Relaxed structures from a DFT study of these cases:
- MoCl5 adsorbed on a full inhibitor layer of phenylphosphonic acid (bound by PhPO3H2 → PC6H6O3* + ½ H2; 4.5 per nm²) on bare TiN(100)
- the reaction MoCl5 → MoCl4* + Cl* at a full inhibitor layer of phenylphosphonic acid (bound by PhPO3H2 → PC6H6O3* + ½ H2; 4.5 per nm²) on bare TiN(100)
- the reaction [C6H5O3P]H* + MoCl5 → [C6H5O3P]MoCl4* + HCl at a full inhibitor layer of phenylphosphonic acid (bound by PhPO3H2 → PC6H6O3* + ½ H2; 4.5 per nm²) on bare TiN(100)
- MoCl5 adsorbed on a full inhibitor layer of phenylphosphonic acid (bound by PhPO3H2 → PC6H6O3* + ½ H2; 4.5 per nm²), less one molecule per cell, on bare TiN(100)
- the reaction MoCl5 → MoCl4* + Cl* at a full inhibitor layer of phenylphosphonic acid (bound by PhPO3H2 → PC6H6O3* + ½ H2; 4.5 per nm²), less one molecule per cell, on bare TiN(100)
- the reaction [C6H5O3P]H* + MoCl5 → [C6H5O3P]MoCl4* + HCl at a full inhibitor layer of phenylphosphonic acid (bound by PhPO3H2 → PC6H6O3* + ½ H2; 4.5 per nm²), less one molecule per cell, on bare TiN(100)

They can include metastable forms and reference structures, such as a clean host or a free molecule. Learned potentials proposed many of the starting structures, and made any amorphous part.

A slab (C42H42N80O21P7Ti80), relaxed in r2SCAN+rVV10 with the first 80 atoms held:
272
Lattice="13.3585 0 0 0 13.3585 0 0 0 27.5" pbc="T T F"
N 0 0 6
N 6.679 0 6
Ti 4.676 0.668 6
Ti 11.355 0.668 6
N 2.672 1.336 6
N 9.351 1.336 6
Ti 0.668 2.004 6
Ti 7.347 2.004 6
N 5.343 2.672 6
N 12.023 2.672 6
Ti 3.34 3.34 6
Ti 10.019 3.34 6
N 1.336 4.008 6
N 8.015 4.008 6
Ti 6.011 4.676 6
Ti 12.691 4.676 6
N 4.008 5.343 6
N 10.687 5.343 6
Ti 2.004 6.011 6
Ti 8.683 6.011 6
N 0 6.679 6
N 6.679 6.679 6
Ti 4.676 7.347 6
Ti 11.355 7.347 6
N 2.672 8.015 6
N 9.351 8.015 6
Ti 0.668 8.683 6
Ti 7.347 8.683 6
N 5.343 9.351 6
N 12.023 9.351 6
Ti 3.34 10.019 6
Ti 10.019 10.019 6
N 1.336 10.687 6
N 8.015 10.687 6
Ti 6.011 11.355 6
Ti 12.691 11.355 6
N 4.008 12.023 6
N 10.687 12.023 6
Ti 2.004 12.691 6
Ti 8.683 12.691 6
Ti 0 0 8.112
Ti 6.679 0 8.112
N 4.676 0.668 8.112
N 11.355 0.668 8.112
Ti 2.672 1.336 8.112
Ti 9.351 1.336 8.112
N 0.668 2.004 8.112
N 7.347 2.004 8.112
Ti 5.343 2.672 8.112
Ti 12.023 2.672 8.112
N 3.34 3.34 8.112
N 10.019 3.34 8.112
Ti 1.336 4.008 8.112
Ti 8.015 4.008 8.112
N 6.011 4.676 8.112
N 12.691 4.676 8.112
Ti 4.008 5.343 8.112
Ti 10.687 5.343 8.112
N 2.004 6.011 8.112
N 8.683 6.011 8.112
Ti 0 6.679 8.112
Ti 6.679 6.679 8.112
N 4.676 7.347 8.112
N 11.355 7.347 8.112
Ti 2.672 8.015 8.112
Ti 9.351 8.015 8.112
N 0.668 8.683 8.112
N 7.347 8.683 8.112
Ti 5.343 9.351 8.112
Ti 12.023 9.351 8.112
N 3.34 10.019 8.112
N 10.019 10.019 8.112
Ti 1.336 10.687 8.112
Ti 8.015 10.687 8.112
N 6.011 11.355 8.112
N 12.691 11.355 8.112
Ti 4.008 12.023 8.112
Ti 10.687 12.023 8.112
N 2.004 12.691 8.112
N 8.683 12.691 8.112
N 6.679 0.002 10.24
Ti 4.683 0.677 10.228
Ti 11.386 0.676 10.216
N 9.356 1.337 10.241
Ti 0.672 2.014 10.229
Ti 7.335 2.007 10.222
N 12.022 2.676 10.244
Ti 3.338 3.328 10.226
Ti 10.016 3.365 10.224
Ti 6.022 4.663 10.227
Ti 12.691 4.673 10.234
N 4.004 5.341 10.24
Ti 1.975 6.003 10.227
Ti 8.681 6.023 10.243
N 6.681 6.68 10.243
Ti 4.691 7.342 10.217
N 2.67 8.012 10.238
Ti 0.652 8.687 10.224
Ti 7.364 8.685 10.227
N 5.34 9.356 10.239
Ti 3.314 10.032 10.227
Ti 10.018 9.996 10.225
N 8.023 10.682 10.247
Ti 12.719 11.341 10.228
Ti 6.035 11.36 10.21
N 4.008 12.027 10.244
N 10.693 12.02 10.238
Ti 1.985 12.706 10.225
Ti 8.664 12.679 10.207
N 0.002 0.001 10.258
N 2.673 1.336 10.258
N 5.341 2.671 10.258
N 1.336 4.008 10.266
N 8.015 4.011 10.254
N 10.684 5.346 10.277
N 13.35 6.679 10.268
Ti 11.349 7.333 10.252
N 9.354 8.011 10.274
N 12.018 9.345 10.257
N 1.339 10.689 10.264
Ti 9.35 1.343 12.227
Ti 4.012 5.339 12.23
Ti 2.676 8.017 12.222
Ti 5.337 9.358 12.225
Ti 4.016 12.034 12.236
Ti 10.685 12.027 12.214
N 4.67 0.654 12.304
N 11.345 0.654 12.328
N 0.659 2.002 12.312
N 7.367 2.009 12.303
Ti 12.041 2.643 12.335
N 3.362 3.35 12.303
N 9.996 3.32 12.281
Ti 7.974 4.027 12.341
N 5.984 4.669 12.303
N 12.701 4.677 12.308
N 8.682 6.016 12.328
Ti 6.656 6.696 12.326
N 11.326 7.334 12.337
N 0.692 8.689 12.298
N 7.323 8.687 12.317
N 10.038 10.031 12.303
N 6.003 11.346 12.321
N 12.675 11.348 12.312
N 2.031 12.7 12.294
N 8.709 12.697 12.317
Ti 2.653 1.361 12.363
Ti 5.351 2.621 12.356
Ti 1.345 4.036 12.405
Ti 10.669 5.322 12.416
N 2.015 6.024 12.359
Ti 13.356 6.664 12.397
N 4.658 7.356 12.352
Ti 9.333 8.027 12.396
Ti 12.026 9.347 12.352
N 3.351 10.019 12.375
Ti 1.357 10.688 12.407
Ti 8.016 10.706 12.371
Ti 6.717 13.33 12.352
Ti 13.357 13.353 12.394
O 6.75 0.065 14.339
O 11.93 2.687 14.379
O 1.513 3.902 14.412
O 10.693 4.922 14.445
O 6.641 6.556 14.404
O 13.225 6.846 14.413
O 12.148 9.159 14.416
O 8.144 10.648 14.364
O 1.265 10.917 14.423
O 0.141 13.22 14.38
O 2.573 1.588 14.462
O 5.452 2.264 14.539
O 7.715 4.247 14.47
O 9.148 8.302 14.543
H 3.614 0.6 15.015
P 5.746 0.877 15.124
H 8.774 3.27 15.05
P 10.911 3.57 15.101
H 5.305 3.661 15.139
H 6.718 7.894 15.117
O 4.421 0.029 15.222
O 9.591 2.711 15.202
P 6.784 5.239 15.158
P 12.518 7.908 15.23
P 8.271 9.389 15.196
H 12.223 10.475 15.173
P 0.429 11.952 15.169
H 13.121 2.128 15.301
P 1.834 2.679 15.254
O 5.343 4.653 15.343
H 10.386 7.698 15.41
O 6.849 8.807 15.52
H 1.988 7.592 15.556
O 12.398 11.367 15.606
O 0.547 2.102 15.917
O 11.202 7.424 15.924
H 9.96 11.591 15.977
H 9.455 5.695 16.173
H 3.012 11.2 16.227
H 12.883 5.309 16.262
H 2.23 5.235 16.504
C 1.611 8.032 16.473
C 0.245 8.296 16.594
C 2.739 3.16 16.718
C 1.243 12.306 16.723
C 6.413 0.956 16.78
C 11.473 3.777 16.784
C 7.399 5.585 16.802
C 8.914 9.897 16.786
H 6.73 3.075 16.858
C 9.738 11.019 16.868
C 8.77 5.74 17.011
C 2.501 11.771 16.992
H 6.255 12.175 16.988
C 2.681 4.487 17.145
C 12.466 4.715 17.067
H 3.339 1.153 17.232
C 6.857 2.133 17.37
H 3.532 8.108 17.425
H 12.97 0.122 17.499
C 3.31 2.191 17.542
C 2.471 8.308 17.527
C 6.574 13.1 17.457
H 10.187 2.247 17.577
H 5.456 5.546 17.718
C 0.577 13.038 17.712
C 10.963 2.969 17.802
C 13.105 8.851 17.774
C 6.517 5.68 17.881
H 7.919 8.343 17.888
H 12.045 9.06 17.867
C 8.588 9.191 17.946
C 10.265 11.409 18.092
H 10.917 12.272 18.143
C 3.087 11.961 18.24
C 9.259 5.952 18.294
C 3.172 4.832 18.397
C 12.922 4.868 18.369
H 10.327 6.063 18.441
H 4.067 11.545 18.441
C 7.454 2.111 18.625
H 0.32 5.611 18.589
H 3.101 5.861 18.733
C 1.967 8.849 18.706
C 7.162 13.078 18.712
C 3.825 2.546 18.782
C 0.61 9.126 18.826
C 1.16 13.217 18.956
H 7.799 3.039 19.067
C 11.441 3.11 19.098
C 3.744 3.863 19.215
C 7.01 5.903 19.16
C 9.111 9.588 19.169
C 9.957 10.691 19.242
H 7.299 12.132 19.224
C 2.414 12.671 19.224
C 7.605 0.904 19.296
H 4.285 1.789 19.405
C 12.413 4.063 19.384
C 8.381 6.023 19.369
H 2.638 9.072 19.528
H 0.645 0.44 19.713
H 0.223 9.565 19.739
H 11.043 2.482 19.888
H 6.322 5.963 19.996
H 8.857 9.033 20.066
H 4.132 4.136 20.19
H 10.368 10.999 20.197
H 2.87 12.814 20.197
H 8.073 0.882 20.274
H 12.778 4.178 20.398
H 8.766 6.179 20.37

A slab (C42Cl5H42MoN80O21P7Ti80, net moment 2.2 μB), relaxed in r2SCAN+rVV10 with the first 80 atoms held:
278
Lattice="13.3585 0 0 0 13.3585 0 0 0 30" pbc="T T F"
N 0 0 6
N 6.679 0 6
Ti 4.676 0.668 6
Ti 11.355 0.668 6
N 2.672 1.336 6
N 9.351 1.336 6
Ti 0.668 2.004 6
Ti 7.347 2.004 6
N 5.343 2.672 6
N 12.023 2.672 6
Ti 3.34 3.34 6
Ti 10.019 3.34 6
N 1.336 4.008 6
N 8.015 4.008 6
Ti 6.011 4.676 6
Ti 12.691 4.676 6
N 4.008 5.343 6
N 10.687 5.343 6
Ti 2.004 6.011 6
Ti 8.683 6.011 6
N 0 6.679 6
N 6.679 6.679 6
Ti 4.676 7.347 6
Ti 11.355 7.347 6
N 2.672 8.015 6
N 9.351 8.015 6
Ti 0.668 8.683 6
Ti 7.347 8.683 6
N 5.343 9.351 6
N 12.023 9.351 6
Ti 3.34 10.019 6
Ti 10.019 10.019 6
N 1.336 10.687 6
N 8.015 10.687 6
Ti 6.011 11.355 6
Ti 12.691 11.355 6
N 4.008 12.023 6
N 10.687 12.023 6
Ti 2.004 12.691 6
Ti 8.683 12.691 6
Ti 0 0 8.112
Ti 6.679 0 8.112
N 4.676 0.668 8.112
N 11.355 0.668 8.112
Ti 2.672 1.336 8.112
Ti 9.351 1.336 8.112
N 0.668 2.004 8.112
N 7.347 2.004 8.112
Ti 5.343 2.672 8.112
Ti 12.023 2.672 8.112
N 3.34 3.34 8.112
N 10.019 3.34 8.112
Ti 1.336 4.008 8.112
Ti 8.015 4.008 8.112
N 6.011 4.676 8.112
N 12.691 4.676 8.112
Ti 4.008 5.343 8.112
Ti 10.687 5.343 8.112
N 2.004 6.011 8.112
N 8.683 6.011 8.112
Ti 0 6.679 8.112
Ti 6.679 6.679 8.112
N 4.676 7.347 8.112
N 11.355 7.347 8.112
Ti 2.672 8.015 8.112
Ti 9.351 8.015 8.112
N 0.668 8.683 8.112
N 7.347 8.683 8.112
Ti 5.343 9.351 8.112
Ti 12.023 9.351 8.112
N 3.34 10.019 8.112
N 10.019 10.019 8.112
Ti 1.336 10.687 8.112
Ti 8.015 10.687 8.112
N 6.011 11.355 8.112
N 12.691 11.355 8.112
Ti 4.008 12.023 8.112
Ti 10.687 12.023 8.112
N 2.004 12.691 8.112
N 8.683 12.691 8.112
Ti 4.69 0.678 10.229
Ti 11.383 0.673 10.215
N 9.354 1.334 10.24
Ti 0.672 2.012 10.222
Ti 7.334 2.008 10.217
N 12.021 2.673 10.244
Ti 3.339 3.324 10.222
Ti 10.013 3.361 10.219
N 8.015 4.014 10.247
Ti 6.024 4.667 10.225
Ti 12.693 4.67 10.221
N 4.009 5.346 10.243
Ti 1.981 6.001 10.218
Ti 8.678 6.032 10.239
Ti 11.359 7.336 10.247
Ti 4.706 7.365 10.221
N 2.673 8.011 10.237
Ti 0.654 8.693 10.224
Ti 7.341 8.689 10.236
Ti 3.333 10.026 10.213
Ti 10.017 9.991 10.237
Ti 6.026 11.337 10.221
Ti 12.708 11.336 10.231
N 4.009 12.03 10.245
N 10.688 12.016 10.245
Ti 1.985 12.708 10.226
Ti 8.66 12.676 10.219
N 0 -0.001 10.252
N 2.674 1.335 10.26
N 5.341 2.673 10.253
N 1.339 4.006 10.256
N 10.684 5.346 10.266
N 6.682 6.682 10.265
N 13.356 6.679 10.258
N 9.352 8.012 10.278
N 12.019 9.343 10.268
N 5.339 9.356 10.266
N 1.34 10.691 10.259
N 8.021 10.679 10.259
N 6.68 13.354 10.252
Ti 9.355 1.349 12.227
Ti 4.018 5.336 12.231
Ti 2.677 8.015 12.222
Ti 4.018 12.043 12.24
Ti 10.68 12.019 12.227
N 4.67 0.657 12.303
N 11.342 0.652 12.325
N 0.656 1.998 12.302
N 7.366 2.009 12.288
N 9.993 3.328 12.274
N 3.361 3.355 12.299
Ti 7.971 4.025 12.34
N 5.988 4.677 12.288
N 12.7 4.676 12.286
N 2.026 6.016 12.337
N 8.69 6.017 12.318
N 4.664 7.337 12.327
N 11.342 7.325 12.338
N 0.7 8.691 12.298
N 7.317 8.676 12.306
N 3.315 10.033 12.278
N 10.041 10.031 12.312
N 12.68 11.342 12.321
N 6.003 11.362 12.316
N 2.028 12.71 12.295
N 8.704 12.69 12.342
Ti 2.651 1.369 12.372
Ti 5.346 2.617 12.36
Ti 12.04 2.647 12.352
Ti 1.336 4.032 12.397
Ti 10.673 5.317 12.375
Ti 0.02 6.653 12.385
Ti 6.671 6.714 12.391
Ti 9.366 8.019 12.423
Ti 12.048 9.324 12.385
Ti 5.304 9.356 12.444
Ti 1.357 10.699 12.4
Ti 7.988 10.687 12.391
Ti 6.726 13.337 12.38
Ti 13.352 13.353 12.366
O 11.908 2.735 14.317
O 6.785 0.148 14.384
O 1.391 3.889 14.376
O 7.69 4.183 14.389
O 0.047 6.786 14.369
O 9.275 8.301 14.432
O 7.991 10.497 14.368
O 1.332 10.969 14.397
O 0.112 13.221 14.403
O 2.582 1.668 14.469
O 5.418 2.293 14.463
O 10.69 4.96 14.477
O 6.797 6.565 14.486
O 12.218 9.021 14.477
Cl 4.886 9.41 14.746
H 3.604 0.663 15.015
H 8.754 3.305 14.981
P 5.73 0.938 15.13
O 9.574 2.735 15.148
P 10.91 3.564 15.096
H 5.269 3.691 15.055
P 6.803 5.191 15.146
O 4.411 0.088 15.199
O 5.319 4.687 15.213
P 12.619 7.748 15.248
P 8.643 9.432 15.222
H 12.309 10.343 15.187
P 0.44 11.929 15.174
H 0.204 1.207 15.261
P 1.742 2.699 15.255
H 11.063 6.24 15.298
H 1.906 8.888 15.543
O 12.43 11.284 15.536
H 9.079 12.209 15.599
H 7.088 7.986 15.691
O 11.366 7.033 15.837
O 0.524 1.941 15.856
H 2.686 5.372 16.011
O 7.574 8.691 16.194
H 9.174 6.348 16.257
H 3.136 11.533 16.274
H 8.356 1.101 16.444
H 13.104 5.02 16.369
C 9.642 10.294 16.404
C 9.62 11.692 16.384
C 1.512 8.674 16.53
C 0.23 8.143 16.688
C 1.189 12.323 16.744
C 6.245 1.143 16.828
C 2.429 3.369 16.763
C 11.451 3.7 16.787
C 7.432 5.217 16.809
C 2.723 4.728 16.883
C 2.505 11.976 17.037
C 12.558 4.474 17.131
C 8.66 5.832 17.057
C 7.587 1.137 17.205
Cl 6.397 11.359 17.306
H 10.263 0.12 17.365
H 10.317 8.538 17.43
C 10.314 9.619 17.42
C 10.25 12.396 17.394
H 4.221 1.095 17.523
H 9.9 2.415 17.499
H 3.272 9.367 17.519
H 12.736 13.202 17.497
Cl 5.274 7.447 17.563
C 2.284 8.952 17.646
H 5.783 4.116 17.653
C 0.386 12.895 17.737
C 5.258 1.153 17.812
H 2.095 1.534 17.825
C 10.784 2.971 17.77
C 6.747 4.574 17.84
C 2.402 2.567 17.906
C 13.113 7.86 17.971
C 2.999 5.262 18.135
H 12.139 7.407 18.091
H 3.17 6.323 18.237
Mo 6.464 9.271 18.171
C 9.202 5.797 18.331
C 3 12.166 18.323
C 10.924 10.335 18.44
C 10.872 11.72 18.437
C 12.975 4.525 18.453
H 10.163 6.26 18.521
C 7.919 1.126 18.553
H 4.018 11.881 18.551
H 0.471 5.133 18.717
H 8.956 1.077 18.858
C 1.798 8.697 18.923
C 0.875 13.062 19.022
C 11.223 3 19.086
C 2.715 3.097 19.148
C 7.289 4.563 19.118
C 0.537 8.139 19.083
C 5.595 1.161 19.155
H 11.422 9.81 19.245
H 11.333 12.275 19.245
C 3.018 4.448 19.262
C 2.182 12.682 19.319
C 12.318 3.783 19.428
C 8.515 5.168 19.363
C 6.931 1.135 19.528
Cl 8.161 8.715 19.554
H 0.243 0.14 19.787
H 10.693 2.437 19.846
H 2.419 8.924 19.782
H 4.814 1.147 19.905
H 6.746 4.081 19.922
H 2.684 2.461 20.025
Cl 5.099 9.8 19.968
H 0.159 7.915 20.074
H 3.235 4.882 20.232
H 2.566 12.79 20.327
H 8.936 5.157 20.361
H 12.664 3.818 20.455
H 7.205 1.105 20.576

A slab (C42Cl5H42MoN80O21P7Ti80, net moment 2.5 μB), relaxed in r2SCAN+rVV10 with the first 80 atoms held:
278
Lattice="13.3585 0 0 0 13.3585 0 0 0 30" pbc="T T F"
N 0 0 6
N 6.679 0 6
Ti 4.676 0.668 6
Ti 11.355 0.668 6
N 2.672 1.336 6
N 9.351 1.336 6
Ti 0.668 2.004 6
Ti 7.347 2.004 6
N 5.343 2.672 6
N 12.023 2.672 6
Ti 3.34 3.34 6
Ti 10.019 3.34 6
N 1.336 4.008 6
N 8.015 4.008 6
Ti 6.011 4.676 6
Ti 12.691 4.676 6
N 4.008 5.343 6
N 10.687 5.343 6
Ti 2.004 6.011 6
Ti 8.683 6.011 6
N 0 6.679 6
N 6.679 6.679 6
Ti 4.676 7.347 6
Ti 11.355 7.347 6
N 2.672 8.015 6
N 9.351 8.015 6
Ti 0.668 8.683 6
Ti 7.347 8.683 6
N 5.343 9.351 6
N 12.023 9.351 6
Ti 3.34 10.019 6
Ti 10.019 10.019 6
N 1.336 10.687 6
N 8.015 10.687 6
Ti 6.011 11.355 6
Ti 12.691 11.355 6
N 4.008 12.023 6
N 10.687 12.023 6
Ti 2.004 12.691 6
Ti 8.683 12.691 6
Ti 0 0 8.112
Ti 6.679 0 8.112
N 4.676 0.668 8.112
N 11.355 0.668 8.112
Ti 2.672 1.336 8.112
Ti 9.351 1.336 8.112
N 0.668 2.004 8.112
N 7.347 2.004 8.112
Ti 5.343 2.672 8.112
Ti 12.023 2.672 8.112
N 3.34 3.34 8.112
N 10.019 3.34 8.112
Ti 1.336 4.008 8.112
Ti 8.015 4.008 8.112
N 6.011 4.676 8.112
N 12.691 4.676 8.112
Ti 4.008 5.343 8.112
Ti 10.687 5.343 8.112
N 2.004 6.011 8.112
N 8.683 6.011 8.112
Ti 0 6.679 8.112
Ti 6.679 6.679 8.112
N 4.676 7.347 8.112
N 11.355 7.347 8.112
Ti 2.672 8.015 8.112
Ti 9.351 8.015 8.112
N 0.668 8.683 8.112
N 7.347 8.683 8.112
Ti 5.343 9.351 8.112
Ti 12.023 9.351 8.112
N 3.34 10.019 8.112
N 10.019 10.019 8.112
Ti 1.336 10.687 8.112
Ti 8.015 10.687 8.112
N 6.011 11.355 8.112
N 12.691 11.355 8.112
Ti 4.008 12.023 8.112
Ti 10.687 12.023 8.112
N 2.004 12.691 8.112
N 8.683 12.691 8.112
Ti 4.691 0.68 10.228
Ti 11.385 0.677 10.216
N 9.355 1.336 10.242
Ti 0.673 2.015 10.224
Ti 7.336 2.012 10.222
N 12.022 2.674 10.248
Ti 3.34 3.323 10.226
Ti 10.015 3.366 10.223
Ti 6.024 4.663 10.231
Ti 12.692 4.67 10.227
N 4.008 5.345 10.243
Ti 1.978 5.998 10.225
Ti 8.683 6.028 10.243
Ti 11.357 7.331 10.244
Ti 4.703 7.366 10.217
N 2.671 8.01 10.236
Ti 0.654 8.692 10.22
Ti 7.341 8.689 10.233
Ti 3.331 10.026 10.211
Ti 10.016 9.994 10.228
Ti 6.025 11.334 10.215
Ti 12.711 11.342 10.222
N 4.009 12.03 10.244
N 10.688 12.02 10.24
Ti 1.984 12.706 10.225
Ti 8.66 12.677 10.212
N 6.68 13.355 10.245
N 0.001 0.002 10.254
N 2.674 1.334 10.257
N 5.343 2.672 10.261
N 1.339 4.007 10.266
N 8.016 4.014 10.257
N 10.686 5.346 10.276
N 6.683 6.681 10.257
N 13.355 6.678 10.263
N 9.351 8.012 10.278
N 12.018 9.345 10.256
N 5.337 9.356 10.265
N 1.34 10.691 10.259
N 8.02 10.679 10.255
Ti 9.354 1.348 12.228
Ti 4.015 5.333 12.23
Ti 2.674 8.017 12.22
Ti 4.015 12.04 12.239
Ti 10.679 12.024 12.219
N 4.672 0.656 12.3
N 11.344 0.653 12.326
N 0.66 1.999 12.302
N 7.369 2.009 12.301
N 9.995 3.323 12.273
N 3.364 3.351 12.301
N 5.988 4.672 12.302
N 12.706 4.677 12.294
N 8.694 6.021 12.322
N 4.659 7.34 12.316
N 11.335 7.331 12.328
N 0.698 8.691 12.287
N 7.32 8.677 12.308
N 3.309 10.034 12.275
N 10.041 10.036 12.297
N 12.677 11.349 12.306
N 6.002 11.355 12.302
N 2.028 12.702 12.297
N 8.706 12.689 12.329
Ti 2.657 1.36 12.368
Ti 5.355 2.615 12.377
Ti 12.045 2.642 12.366
Ti 1.344 4.031 12.421
Ti 7.973 4.031 12.358
Ti 10.675 5.319 12.433
N 2.021 6.018 12.354
Ti 0.008 6.658 12.395
Ti 6.661 6.717 12.367
Ti 9.37 8.026 12.413
Ti 12.045 9.347 12.358
Ti 1.355 10.697 12.414
Ti 7.995 10.684 12.393
Ti 6.724 13.33 12.368
Ti 13.355 13.352 12.378
Ti 5.301 9.361 12.45
O 6.763 0.072 14.34
O 11.936 2.714 14.328
O 8.018 10.499 14.337
O 2.59 1.593 14.428
O 1.472 3.869 14.408
O 7.734 4.255 14.446
O 10.716 4.939 14.422
O 6.709 6.591 14.408
O 13.295 6.828 14.379
O 12.209 9.123 14.395
O 1.247 10.927 14.399
O 0.134 13.232 14.41
O 5.461 2.259 14.524
O 9.358 8.355 14.485
Cl 4.859 9.435 14.743
H 3.617 0.584 15.006
P 5.742 0.872 15.13
H 8.813 3.306 15.061
P 10.957 3.586 15.096
H 12.199 10.432 15.142
O 4.424 0.011 15.181
O 9.626 2.745 15.221
H 5.329 3.701 15.151
P 6.823 5.266 15.155
P 12.619 7.89 15.23
P 0.393 11.923 15.18
H 0.217 1.269 15.325
P 1.838 2.658 15.256
O 5.369 4.693 15.309
P 8.536 9.412 15.265
H 10.512 7.647 15.399
H 2.124 7.681 15.454
H 6.965 7.977 15.475
O 12.335 11.356 15.52
H 9.215 12.168 15.522
O 0.608 1.964 15.914
O 11.317 7.394 15.938
O 7.43 8.637 16.042
H 9.484 5.775 16.106
H 13.058 5.225 16.194
H 3.016 11.261 16.257
H 2.367 5.284 16.377
C 1.744 8.079 16.389
C 9.511 11.68 16.443
C 0.373 8.291 16.552
C 9.349 10.298 16.581
H 6.962 3.018 16.747
C 2.731 3.19 16.699
C 6.347 0.961 16.803
C 11.538 3.817 16.764
C 7.454 5.574 16.791
C 1.165 12.245 16.751
C 12.589 4.699 17.017
C 8.821 5.801 16.96
C 2.454 11.786 17.021
C 2.757 4.537 17.059
H 5.881 12.241 17.148
H 3.175 1.169 17.319
C 6.916 2.113 17.335
H 3.684 8.223 17.29
H 10.111 0.144 17.387
C 2.619 8.369 17.425
C 10 12.43 17.502
H 12.782 13.244 17.541
C 3.221 2.221 17.578
H 10.12 2.446 17.617
C 6.299 13.149 17.569
C 0.429 12.896 17.748
C 10.954 3.108 17.814
H 5.542 5.444 17.76
C 13.243 8.807 17.754
C 9.655 9.683 17.798
C 6.599 5.626 17.892
H 9.478 8.621 17.927
H 12.181 8.978 17.875
C 9.332 6.059 18.224
C 3.248 4.906 18.305
C 13.031 4.89 18.319
H 10.398 6.22 18.341
C 2.998 11.974 18.288
H 0.474 5.592 18.517
H 3.985 11.589 18.512
C 7.414 2.113 18.632
H 3.245 5.95 18.601
C 2.125 8.872 18.625
Cl 5.951 9.448 18.619
C 10.325 11.812 18.701
C 3.742 2.6 18.807
C 0.763 9.096 18.788
C 10.147 10.44 18.851
C 6.797 13.151 18.863
H 7.841 3.023 19.039
C 0.983 13.089 19.003
C 11.421 3.281 19.111
C 3.74 3.94 19.176
C 7.116 5.884 19.155
C 8.48 6.099 19.323
C 2.266 12.62 19.275
C 7.35 0.954 19.396
C 12.453 4.177 19.364
H 2.808 9.103 19.433
H 4.136 1.844 19.476
H 6.761 12.241 19.451
H 10.701 12.4 19.531
H 0.387 9.503 19.719
H 0.415 0.244 19.769
H 10.368 9.961 19.798
H 10.963 2.73 19.925
H 6.449 5.903 20.009
H 4.124 4.24 20.145
H 8.877 6.302 20.31
H 2.695 12.749 20.262
H 7.732 0.95 20.411
H 12.808 4.325 20.378
Mo 5.774 9.02 20.83
Cl 4.288 7.289 21.182
Cl 7.944 9.121 21.57
Cl 4.606 10.774 21.677
